compound  symmetry  system  method  remark  result
hexagonal aluminum nitride  P6₃mc  substitutional Ti on the Al site at the (101̄0) IDB*, q = +1  HSE06 on r2SCAN geometries  not checked against measurements  E_seg at the site nearest the fault plane, negative for binding -0.031 eV; segregation energy at the lowest-energy site near the fault (negative = bound) -0.072 eV
single Ge-for-Co substitution 3.0 Å under the mixed Co–Si termination of CoSi(100)  -  -  rev-vdW-DF2  this method missed its lab check on pure metals; metastable, as a structure with a displaced host atom lies over 1 eV lower  energy of the impurity at this site relative to the same kind of site 4.3 Å deep (negative means more stable here) -0.66 eV
cubic tungsten  Im3̄m  Ti_W at the unstable stacking fault along the 1/2[11̄1] slip path on (110)  RPBE on r2SCAN geometries  not checked against measurements  E_seg at the site nearest the fault plane, negative for binding 0.023 eV
cubic nickel monoaluminide  Pm3̄m  substitutional Hf on the Al sublattice at an anti-phase boundary on (112), fault vector 1/2[111̄]  PBEsol on r2SCAN geometries  not checked against measurements  E_seg at the site nearest the fault plane, negative for binding -0.320 eV; segregation energy at the lowest-energy site near the fault (negative = bound) -0.332 eV
S substituting for one Rh atom 0.7 Å beneath the stepped Rh(211) surface  -  off-site relaxation of S  BEEF-vdW on rescaled rev-vdW-DF2 geometries  the same calculation in rev-vdW-DF2 missed its lab check on pure metals; metastable, as a structure with a displaced host atom lies over 1 eV lower; reference state: run without spin, though it may be magnetic  energy of the impurity at this site relative to the same kind of site 4.5 Å deep (negative means more stable here) -1.94 eV
oxygen replacing one tantalum atom 0.9 Å below the nitrogen-terminated (101̄1) face of ε-phase TaN  -  off-site relaxation of O  rev-vdW-DF2  this method missed its lab check on pure metals; a host atom moved far off its site; metastable, as the impurity lies over 1 eV lower away from the site; reference state: metastable, as the impurity lies over 1 eV lower away from the site  energy of the impurity at this site relative to the same kind of site 3.3 Å deep (negative means more stable here) -1.76 eV
cubic platinum  Fm3̄m  lanthanum on a platinum site at a coherent twin boundary (CTB) on (111)  r2SCAN  not checked against measurements  E_seg at the site nearest the fault plane, negative for binding -0.224 eV; segregation energy at the lowest-energy site near the fault (negative = bound) -0.296 eV
cubic copper  Fm3̄m  Cl_Cu at the unstable stacking fault along the 1/6[112̄] slip path on (111)  r2SCAN  not checked against measurements  E_seg at the site nearest the fault plane, negative for binding -0.219 eV; Δγ per 1% of sites (dilute random solution estimate) -12.7 mJ/m²
cubic germanium  Fd3̄m  In_Ge at the (111) intrinsic stacking fault, q = -1  HSE06 on r2SCAN geometries (VASP)  not checked against measurements  E_seg at the site nearest the fault plane, negative for binding -0.034 eV
cubic aluminum arsenide  F4̄3m  substitutional C on the Al sublattice at an anti-phase boundary on (110), after in-plane rigid-body translation from the ideal configuration, in the +1 charge state  HSE06 on r2SCAN geometries  not checked against measurements; the reference site may not be converged  E_seg at the site nearest the fault plane, negative for binding -1.574 eV
hexagonal silicon carbide  P6₃mc  substitutional V on the Si site at the (6,2) double Shockley stacking fault on the (0001) plane, 4H polytype, Zhdanov notation read towards the Si face, charge state +1  HSE06 on r2SCAN geometries (VASP)  not checked against measurements; uncertain by about 0.01 eV from the potential step across the fault  energy change on moving the guest from a bulk cubic site on its lower-energy side of the polar fault to the site nearest the fault plane (negative if bound) 0.070 eV; energy change on moving the guest from a bulk cubic site on its lower-energy side of the polar fault to the lowest-energy site near the fault (negative if bound) 0.022 eV
hexagonal ruthenium  P6₃/mmc  Sn_Ru at the unstable stacking fault along the 1/3[11̄00] slip path on (0001)  r2SCAN  not checked against measurements; the reference site may not be converged  E_seg at the site nearest the fault plane, negative for binding -0.815 eV; Δγ per 1% of sites (dilute random solution estimate) -34.7 mJ/m²
cubic gallium phosphide  F4̄3m  substitutional Ti on the Ga sublattice at an anti-phase boundary on (110), after in-plane rigid-body translation from the ideal configuration, in the +1 charge state  r2SCAN (VASP)  not checked against measurements  E_seg at the site nearest the fault plane, negative for binding 0.615 eV; segregation energy at the lowest-energy site near the fault (negative = bound) -0.080 eV
Nb in place of one Ni atom 0.7 Å below the Si-terminated NiSi2(111) surface  -  -  RPBE on rescaled rev-vdW-DF2 geometries  the same calculation in rev-vdW-DF2 missed its lab check on pure metals; reference state: a whole plane shifted sideways, so it may depend on the slab's size  energy of the impurity at this site relative to the same kind of site 3.8 Å deep (negative means more stable here) -0.87 eV
cubic ruthenium aluminide  Pm3̄m  V_Ru at the (110) APB, fault vector 1/2[11̄1], slid laterally off the ideal configuration  PBEsol on r2SCAN geometries  not checked against measurements  E_seg at the site nearest the fault plane, negative for binding 0.471 eV; segregation energy at the lowest-energy site near the fault (negative = bound) -0.045 eV
ZnTe  F-43m  O on Te's site at the intrinsic stacking fault on (111), charge 0  PBEsol on r2SCAN geometries  not checked against measurements  E_seg at the site nearest the fault plane, negative for binding -0.004 eV; segregation energy at the lowest-energy site near the fault (negative = bound) -0.008 eV